InPdAu2Co (P3m1)
functional: DFT (PBEsol)
volume: 17.4 Å³/atom

CuPt5P (P4/mmm)
functional: DFT (PBEsol)
volume: 14.6 Å³/atom